Simulation summary

* orthorhombic tritantalum pentanitride (space group Cmcm), B at the N position, at the 4c position, 4 × Ta at ⟨d⟩ = 2.14 Å, Δμ = 0 for every species exchanged, relative to its elemental phase: rev-vdW-DF2 with HSE06 band edges (remark: a lower state may be missing; an unsure finite-size correction; not checked against measurements) defect formation energy at mid-gap 0.67 eV, equilibrium charge state for a mid-gap Fermi level 6 e
* HfO2 (space group Pca21), Bi on Hf's site, with the pure elements as reservoirs: r2SCAN with HSE06 band edges (remark: not checked against measurements) defect formation energy at mid-gap 8.00 eV, equilibrium charge state for a mid-gap Fermi level -1 e
* LiNbO3-type lithium metatantalate, Si at the Ta position, μ<sub>i</sub> = μ<sub>i</sub>(pure element) for every species: HSE06 (remark: a hybrid suits this metal reservoir poorly; not checked against measurements) defect formation energy at mid-gap 3.19 eV, equilibrium charge state for a mid-gap Fermi level -1 e, formation energy in the +3 charge state with the Fermi level at the valence band maximum -0.52 eV, formation energy in the -1 charge state with the Fermi level at the valence band maximum 5.93 eV
* zinc-blende ZnSe (space group F-43m), interstitial P, with the pure elements as reservoirs: r2SCAN with HSE06 band edges + a polaron self-interaction correction (remark: a lower state may be missing; not checked against measurements) defect formation energy at mid-gap 3.41 eV, equilibrium charge state for a mid-gap Fermi level 0.00 e
* cubic Y2O3 (space group Ia-3), La on Y's site, on the 8a site with 6 O neighbours at a mean 2.28 Å, with the pure elements as reservoirs: rev-vdW-DF2 with HSE06 band edges (remark: not checked against measurements) defect formation energy at mid-gap 0.75 eV, equilibrium charge state for a mid-gap Fermi level 0.00 e
* rhombohedral IGZO (space group R3m), W at the In position, μ<sub>i</sub> = μ<sub>i</sub>(pure element) for every species: rev-vdW-DF2 with HSE06 band edges (remark: not checked against measurements) defect formation energy at mid-gap -2.35 eV, equilibrium charge state for a mid-gap Fermi level 3 e
* cubic indium sesquioxide, K at the In position, 8a site, 6-fold coordinated by O, average neighbour distance 2.18 Å, with elemental reservoirs: r2SCAN with HSE06 band edges + a polaron self-interaction correction (remark: not checked against measurements) defect formation energy at mid-gap 5.42 eV, equilibrium charge state for a mid-gap Fermi level -1 e
* 2H-tungsten(IV) selenide, Mg interstitial, μ<sub>i</sub> = μ<sub>i</sub>(pure element) for every species: r2SCAN+rVV10 with HSE06 band edges (remark: a lower state may be missing; not checked against measurements) defect formation energy at mid-gap 0.81 eV, equilibrium charge state for a mid-gap Fermi level 2 e
* monoclinic arsenic(III) selenide, C at the Se position, occupying the 4e lattice site, which has 2 arsenic nearest neighbours at 2.41 Å on average, with atoms exchanged with the pure elemental phases: rev-vdW-DF2 with HSE06 band edges (remark: a lower state may be missing; not checked against measurements) defect formation energy at mid-gap 3.08 eV, equilibrium charge state for a mid-gap Fermi level 0.00 e
* β-trisilicon tetranitride, Zr at the Si position, μ<sub>i</sub> = μ<sub>i</sub>(pure element) for every species: r2SCAN with HSE06 band edges (remark: not checked against measurements) defect formation energy at mid-gap 0.81 eV, equilibrium charge state for a mid-gap Fermi level 0.00 e
* zinc-blende GaSb (space group F-43m), La on Ga's site, with the pure elements as reservoirs: rev-vdW-DF2 with HSE06 band edges (remark: an unsure finite-size correction; not converged with the cell's size; not checked against measurements) defect formation energy at mid-gap -0.12 eV, equilibrium charge state for a mid-gap Fermi level 0.00 e
* wurtzite zinc monoxide, La at the Zn position, μ<sub>i</sub> = μ<sub>i</sub>(pure element) for every species: r2SCAN with HSE06 band edges (remark: not converged with the cell's size; not checked against measurements) defect formation energy at mid-gap -4.30 eV, equilibrium charge state for a mid-gap Fermi level 1 e
* CuAu-ordered Ga<sub>0.5</sub>Al<sub>0.5</sub>As (space group P-4m2), Cd at the Al position, ordered alloy, chemical potentials referenced to the elemental phases: HSE06 (remark: not checked against measurements) defect formation energy at mid-gap 1.28 eV, equilibrium charge state for a mid-gap Fermi level -1 e, formation energy in the 0 charge state with the Fermi level at the valence band maximum 2.01 eV, formation energy in the -1 charge state with the Fermi level at the valence band maximum 2.21 eV
* anatase titanium(IV) oxide, Cl at the O position, μ<sub>i</sub> = μ<sub>i</sub>(pure element) for every species: rev-vdW-DF2 with HSE06 band edges (remark: not converged with the cell's size; not checked against measurements) defect formation energy at mid-gap 2.00 eV, equilibrium charge state for a mid-gap Fermi level 1 e
* 3C-SiC (space group F-43m), O on C's site, with the pure elements as reservoirs: r2SCAN with HSE06 band edges (remark: not checked against measurements) defect formation energy at mid-gap -2.35 eV, equilibrium charge state for a mid-gap Fermi level 2 e
* Pb2ZrTiO6 (space group R3m), Cl on O's site, on the 9b site with 1 Ti + 1 Zr neighbours at a mean 2.05 Å, with the pure elements as reservoirs: rev-vdW-DF2 with HSE06 band edges (remark: not converged with the cell's size; not checked against measurements) defect formation energy at mid-gap 2.12 eV, equilibrium charge state for a mid-gap Fermi level 1 e
* beta-gallia (space group C2/m), Co interstitial, μ<sub>i</sub> = μ<sub>i</sub>(pure element) for every species: rev-vdW-DF2 with HSE06 band edges (remark: a lower state may be missing; not checked against measurements) defect formation energy at mid-gap 2.21 eV, equilibrium charge state for a mid-gap Fermi level 2 e
* monoclinic ordered Sc<sub>0.125</sub>Al<sub>0.875</sub>N (space group Cm), La at the Al position, atomically ordered alloy, substitution at the 2a Wyckoff site, 4 neighbouring N atoms, average site–N distance 1.91 Å, atoms exchanged with the pure elements: rev-vdW-DF2 with HSE06 band edges (remark: not converged with the cell's size; not checked against measurements) defect formation energy at mid-gap 2.61 eV, equilibrium charge state for a mid-gap Fermi level 0.00 e
* rhombohedral antimony tritelluride (space group R-3m), Cl at the Te position, 3a site, 6-fold coordinated by Sb, average neighbour distance 3.17 Å, with elemental reservoirs: rev-vdW-DF2 with HSE06 band edges (remark: an unsure finite-size correction; not checked against measurements) defect formation energy at mid-gap -0.79 eV, equilibrium charge state for a mid-gap Fermi level 1 e
* monoclinic Al7 B1 N8 (space group Cm), S at the N position, ordered alloy, 2a site coordinated by 1 B and 3 Al at an average distance of 1.83 Å, chemical potentials set to those of the pure elements: HSE06 (remark: a lower state may be missing; not checked against measurements) defect formation energy at mid-gap 1.70 eV, equilibrium charge state for a mid-gap Fermi level 1 e, formation energy in the +1 charge state with the Fermi level at the valence band maximum -0.83 eV
* triclinic ordered Hf<sub>0.5</sub>Zr<sub>0.5</sub>O<sub>2</sub> (space group P-1), Si interstitial, ordered alloy, chemical potentials referenced to the elemental phases: r2SCAN with HSE06 band edges (remark: a lower state may be missing; an unsure finite-size correction; not checked against measurements) defect formation energy at mid-gap 0.35 eV, equilibrium charge state for a mid-gap Fermi level 4 e
* zinc-blende InP (space group F-43m), interstitial Zn, with the pure elements as reservoirs: rev-vdW-DF2 with HSE06 band edges (remark: a lower state may be missing; not checked against measurements) defect formation energy at mid-gap 1.39 eV, equilibrium charge state for a mid-gap Fermi level 2 e
* rhombohedral BaTiO3 (space group R3m), Al on Ba's site, with the pure elements as reservoirs: rev-vdW-DF2 with HSE06 band edges (remark: not checked against measurements) defect formation energy at mid-gap 2.29 eV, equilibrium charge state for a mid-gap Fermi level 1 e
* orthorhombic zirconium oxide (space group Pca2<sub>1</sub>), H at the O position, site 4a, first shell 3 × Zr and 1 × O at 2.23 Å on average, μ<sub>i</sub> = μ<sub>i</sub>(elemental): rev-vdW-DF2 with HSE06 band edges (remark: not checked against measurements) defect formation energy at mid-gap 3.94 eV, equilibrium charge state for a mid-gap Fermi level 1 e
* sinoite (disilicon dinitride oxide), Zn at the Si position, μ<sub>i</sub> = μ<sub>i</sub>(pure element) for every species: rev-vdW-DF2 with HSE06 band edges (remark: an unsure finite-size correction; not checked against measurements) defect formation energy at mid-gap 4.13 eV, equilibrium charge state for a mid-gap Fermi level -2 e
* 2H-molybdenum(IV) selenide (space group P6<sub>3</sub>/mmc), Mg at the Mo position, μ<sub>i</sub> = μ<sub>i</sub>(pure element) for every species: rev-vdW-DF2 with HSE06 band edges (remark: not checked against measurements) defect formation energy at mid-gap 2.54 eV, equilibrium charge state for a mid-gap Fermi level -1 e
* α-gallium mononitride, Mg at the Ga position, μ<sub>i</sub> = μ<sub>i</sub>(pure element) for every species: HSE06 (remark: not checked against measurements) defect formation energy at mid-gap 0.46 eV, equilibrium charge state for a mid-gap Fermi level -1 e, formation energy in the 0 charge state with the Fermi level at the valence band maximum 1.74 eV, formation energy in the -1 charge state with the Fermi level at the valence band maximum 2.07 eV
* 3R-molybdenum(IV) sulfide (space group R3m), Ta interstitial, μ<sub>i</sub> = μ<sub>i</sub>(pure element) for every species: rev-vdW-DF2 with HSE06 band edges (remark: a lower state may be missing; not checked against measurements) defect formation energy at mid-gap 2.77 eV, equilibrium charge state for a mid-gap Fermi level 1 e
* tetragonal ordered Ge<sub>0.25</sub>Si<sub>0.75</sub> (space group P-4m2), Ti at the Ge position, ordered alloy, chemical potentials referenced to the elemental phases: HSE06 (remark: a hybrid suits this metal reservoir poorly; not checked against measurements) defect formation energy at mid-gap 2.28 eV, equilibrium charge state for a mid-gap Fermi level 0.00 e, formation energy in the 0 charge state with the Fermi level at the valence band maximum 2.28 eV
* zinc-blende GaAs (space group F-43m), interstitial W, with the pure elements as reservoirs: rev-vdW-DF2 with HSE06 band edges (remark: a lower state may be missing; not checked against measurements) defect formation energy at mid-gap 4.95 eV, equilibrium charge state for a mid-gap Fermi level 1 e
* zinc-blende AlAs (space group F-43m), Rh on Al's site, with the pure elements as reservoirs: HSE06 (remark: a hybrid suits this metal reservoir poorly; not checked against measurements) defect formation energy at mid-gap 2.08 eV, equilibrium charge state for a mid-gap Fermi level 0.00 e, formation energy in the +1 charge state with the Fermi level at the valence band maximum 1.54 eV, formation energy in the 0 charge state with the Fermi level at the valence band maximum 2.08 eV, formation energy in the -1 charge state with the Fermi level at the valence band maximum 3.35 eV, formation energy in the -2 charge state with the Fermi level at the valence band maximum 5.37 eV
* hexagonal boron nitride, Ge at the B position, μ<sub>i</sub> = μ<sub>i</sub>(pure element) for every species: HSE06 (remark: not checked against measurements) defect formation energy at mid-gap 5.67 eV, equilibrium charge state for a mid-gap Fermi level 1 e, formation energy in the +1 charge state with the Fermi level at the valence band maximum 2.91 eV, formation energy in the 0 charge state with the Fermi level at the valence band maximum 5.87 eV, formation energy in the -1 charge state with the Fermi level at the valence band maximum 9.21 eV